Simulation summary

When a Cr-on-Ga substitution (Cr_Ga) in Ga3AsTe2Se (space group Cm) is calculated with r2SCAN+rVV10, against HSE06's band edges, the donor ionization energy is 1.28 eV, the acceptor charge transition level referenced to the VBM is 0.66 eV and the ionization energy of the deepest defect level, measured from the nearer band edge is 0.66 eV.